First-principles data

When TiNiAl2 in #225 (under 4.5 GPa) is calculated with LDA (VWN) (remark: doubtful), the total magnetic moment per atom is 0.0 μ_B/atom.